{"formula": "Ni2IrPt5", "sg": "Pbam", "xc": "r2SCAN", "calculated electronic band gap Eg with SOC included [eV]": 0.00}
{"formula": "VWMn2", "sg": "P4/mmm", "xc": "r2SCAN", "calculated electronic band gap Eg with SOC included [eV]": 0.00}
{"formula": "Sc5BiSb4", "sg": "No. 71", "xc": "HSE06", "calculated electronic band gap Eg with SOC included [eV]": 0.00}
{"formula": "Ni2SbAs", "sg": "No. 57", "xc": "HSE06", "calculated electronic band gap Eg with SOC included [eV]": 0.00}
{"formula": "PtSi", "sg": "No. 140", "xc": "r2SCAN", "calculated electronic band gap Eg with SOC included [eV]": 0.00, "observed": "PtSi (phase not stated): band gap = 0 eV (metallic, no gap)"}
{"formula": "Y2TaB6", "sg": "No. 191", "xc": "r2SCAN", "calculated electronic band gap Eg with SOC included [eV]": 0.00}
{"formula": "Ca3Pa2ZrN6", "sg": "C2/m", "xc": "HSE06", "calculated electronic band gap Eg with SOC included [eV]": 0.00}
{"formula": "ScHf3Ga12", "sg": "No. 99", "xc": "r2SCAN", "calculated electronic band gap Eg with SOC included [eV]": 0.00}
{"formula": "CrV2Te3Se", "sg": "No. 8", "xc": "r2SCAN", "calculated electronic band gap Eg with SOC included [eV]": 0.00}
{"formula": "HgZnSn2Sb4", "sg": "No. 82", "xc": "HSE06", "calculated electronic band gap Eg with SOC included [eV]": 0.00}
{"formula": "TbHg3", "sg": "No. 194", "xc": "r2SCAN", "remark": "4f levels left out", "calculated electronic band gap Eg with SOC included [eV]": 0.00}
{"formula": "YSc2Sb", "sg": "No. 63", "xc": "r2SCAN+rVV10", "calculated electronic band gap Eg with SOC included [eV]": 0.00}
{"formula": "La3SnSb2", "sg": "No. 71", "xc": "r2SCAN+rVV10", "calculated electronic band gap Eg with SOC included [eV]": 0.00}
{"formula": "SrMg2AuSn", "sg": "No. 107", "xc": "r2SCAN", "calculated electronic band gap Eg with SOC included [eV]": 0.00}
{"formula": "TiAu4Zn5", "sg": "No. 123", "xc": "r2SCAN", "calculated electronic band gap Eg with SOC included [eV]": 0.00}
{"formula": "KH2TeCl8", "sg": "No. 2", "xc": "r2SCAN+rVV10", "calculated electronic band gap Eg with SOC included [eV]": 0.00}
{"formula": "CaLaPtZn", "sg": "No. 38", "xc": "r2SCAN", "calculated electronic band gap Eg with SOC included [eV]": 0.00}
{"formula": "Hf5Mn4Al", "sg": "No. 123", "xc": "r2SCAN", "calculated electronic band gap Eg with SOC included [eV]": 0.00}
{"formula": "CaAu12", "sg": "I4/mmm", "xc": "r2SCAN", "calculated electronic band gap Eg with SOC included [eV]": 0.00}
{"formula": "Ti7W6O30", "sg": "No. 1", "xc": "r2SCAN+U", "calculated electronic band gap Eg with SOC included [eV]": 0.00}
{"formula": "Ba3CaSb2", "sg": "No. 71", "xc": "HSE06", "calculated electronic band gap Eg with SOC included [eV]": 0.00}
{"formula": "TaWMoMn", "sg": "No. 216", "xc": "r2SCAN", "calculated electronic band gap Eg with SOC included [eV]": 0.00}
{"formula": "LaGaBi2", "sg": "P21/m", "xc": "HSE06", "calculated electronic band gap Eg with SOC included [eV]": 0.00}
{"formula": "Ni4Rh3Ir4", "sg": "No. 71", "xc": "r2SCAN", "calculated electronic band gap Eg with SOC included [eV]": 0.00}